Task: estimate the PBEsol on HSE06 geometries result for interstitial O (charge +1; spin moment 1 μB; 0.1 Å into the amorphous Al2O3 from the interface; nearest its centre are O at 0.0 Å, O at 1.3 Å and Al at 1.8 Å) in a stack of all-amorphous Al2O3-on-SiO2 stack (remark: atoms' shifts narrowly missed their lab check; one small model of the interface; a lower structure may be missing).
Answer: initial-state Si 2p binding-energy shift caused by the defect (one atom 3.4 Å from the defect's centre) 0.48 eV and initial-state Al 2p binding-energy shift caused by the defect (one atom 3.6 Å from the defect's centre) 0.36 eV

Task: estimate the r2SCAN+rVV10 result for m-HfO2 (space group P21/c) with substitutional Al at 6.25% and Gd at 6.25% of cation sites plus charge-compensating vacancies at 3.12% of O sites (fully relaxed, single Hf28Al2Gd2O62 SQS).
Answer: mean Born effective charge of Al 3.38 e, mean Born effective charge of Hf 5.05 e, mean Born effective charge of Gd 3.97 e and mean Born effective charge of O -2.52 e

Task: estimate the PBEsol (partly with r2SCAN force constants) + T-matrix and Boltzmann transport result for Ba incorporated on the Zn sublattice in B4 ZnO (direction-averaged, at a neutral defect density of 1e20 cm^-3) (remark: the same calculation in r2SCAN missed its lab check; may not be converged in the phonon mesh).
Answer: lattice thermal conductivity at 200 K 35.0 W/(m K), lattice thermal conductivity at 400 K 19.4 W/(m K) and lattice thermal conductivity at 600 K 13.1 W/(m K)

Task: estimate the LAK on r2SCAN geometries result for the nearest metal to an H on metal at an O vacancy holding one H (charge +1) in a-In–Ga–Zn–O with cation ratio In:Ga:Zn = 2:3:1 (remark: such values missed their lab check; a learned potential made the glass; some sites include a lasting rearrangement of the glass).
Answer: size of the quadrupole coupling C_Q of ⁷¹Ga (mean over 20 sites where that is Ga) 18.9 MHz, size of the quadrupole coupling C_Q of ⁷¹Ga (lowest of 20 sites where that is Ga) 2.9 MHz, size of the quadrupole coupling C_Q of ⁷¹Ga (highest of 20 sites where that is Ga) 29.7 MHz, scatter (1σ) of the size of the quadrupole coupling C_Q of ⁷¹Ga (over 20 sites where that is Ga) 7.4 MHz, size of the quadrupole coupling C_Q of ⁷¹Ga (mean over the 13 sites where it's bonded to 3 O and 1 H) 16.4 MHz and size of the quadrupole coupling C_Q of ⁷¹Ga (mean over the 7 sites where it's bonded to 4 O and 1 H) 23.4 MHz

Q: What does r2SCAN give for a Zn atom (neighbours O at 1.95, 1.96, 1.99 and 2.13 Å; nearest metal Ga at 2.80 Å) in a-In–Ga–Zn–O with cation ratio In:Ga:Zn = 2:1:3 (no defects, quench #5) (remark: not checked against measurements; a learned potential made the glass)?
A: The initial-state Zn 1s binding-energy shift (relative to its element's mean in the defect-free film) is 0.22 eV.

Q: What does r2SCAN give for W on In's site next to a vacancy of Ga in InGaZnO4 in P2/m (with its cations ordered, on the In site with 6 O neighbours at a mean 2.19 Å, net spin 0 μB at charge 0 and 1 μB at charge -1, in a metastable form at charge 0) (remark: the same atoms are lower as another defect; one charge would lose its carrier to a band; from an extrapolated curve; such values missed their lab check)?
A: The relaxation energy (charge -1, from the geometry of charge 0) is 0.90 eV and the Huang Rhys factor (charge -1, from the geometry of charge 0) is 38.

Task: estimate the RPBE//r2SCAN+rVV10 result for the etch step (*Ge)2(*GeH)Ge(SH) + HF(g) → (*Ge)2GeF(SH) + *GeH2 (HF breaking the Ge-Ge dimer bond) on Ge(100)-(2×1), with one SH and one H on each dimer, and every SH on the same side of the row (at a site where one Ge atom starts bonded to S at 2.26, Ge at 2.45, Ge at 2.46, Ge at 2.50 Å, 1.28 nm² cell) (remark: r2SCAN+rVV10 missed its lab check on barriers).
Answer: activation barrier (from the adsorbed state) 1.64 eV, transition-state energy (relative to the separated reactants) 1.44 eV and reverse barrier 1.25 eV

Q: What does r2SCAN give for the C-O pair (interstitial C and interstitial O) in W in Im-3m (3.63 Å pair in a 108-site cell, first shells of 6 W for C and 4 W for O, 1 host atom common to both) (remark: not checked against measurements; the interaction reaches far, so further shells and periodic images may matter)?
A: The binding energy (positive if they attract) is 0.287 eV.

Q: What does r2SCAN give for the metal with the most spin at an O vacancy holding one H (charge 0; with one electron trapped on metals) in amorphous In-Zn oxide (In:Zn = 1:5) (remark: not checked against measurements; a learned potential made the glass; this method's Ga and In couplings were 30 to 70% too small in two measured radicals; the isotropic part lacks core polarization; such forms are almost never the stable ones; most sites may ionize in a larger cell; some sites aren't minima in HSE06; some sites have a separate and much higher structure than the next lower charge's)?
A: The isotropic ¹¹⁵In hyperfine coupling (mean over 6 sites where that is In) is 3093 MHz, the isotropic ¹¹⁵In hyperfine coupling (lowest of 6 sites where that is In) is 1024 MHz, the isotropic ¹¹⁵In hyperfine coupling (highest of 6 sites where that is In) is 6238 MHz and the scatter (1σ) of the isotropic ¹¹⁵In hyperfine coupling (over 6 sites where that is In) is 1834 MHz.

Task: estimate the HSE06 on r2SCAN+rVV10 geometries result for Hf0.5Zr0.5O2 (polar orthorhombic Pca2₁) doped with Gd on 12.5% of the cation sublattice and charge-balanced by vacancies on 3.12% of O sites ((001) film, -2% biaxial strain, one Hf14Zr14Gd4O62 SQS, lowest-barrier unconstrained switching path found, 32 f.u.) (remark: not checked against measurements).
Answer: switching barrier 55.5 meV per formula unit

Task: estimate the r2SCAN on HSE06 geometries result for H at an interstitial site adjacent to B incorporated on the In sublattice in zinc blende InP in F-43m (charge 0, spin 1/2, about C3v symmetry, nucleus: P with 1 H at 1.94 Å and 3 In at 2.54 Å, with the most spin) (remark: this charge is never the stable one).
Answer: net spin on the atom (in its Voronoi cell) 0.516 electrons

Q: What does HSE06 give for Li incorporated on the Ga sublattice adjacent to Fe incorporated on the Ga sublattice in beta-Ga2O3 (most stable configuration of each charge state) (remark: the supercell may bias an open shell's anisotropy; its two charges lie on unlike sites or axes; not checked against measurements)?
A: The transition level above the valence band top at a hydrostatic volume change of -1.5% (-1/-2) is 1.861 eV, the transition level above the valence band top at a hydrostatic volume change of +1.5% (-1/-2) is 1.677 eV, the transition level above the valence band top at -2% biaxial strain in the (001) plane (-1/-2) is 1.951 eV, the transition level above the valence band top at +2% biaxial strain in the (001) plane (-1/-2) is 1.457 eV, the transition level above the valence band top at -1% strain under uniaxial stress along [100] (-1/-2) is 1.781 eV and the transition level above the valence band top at +1% strain under uniaxial stress along [100] (-1/-2) is 1.758 eV.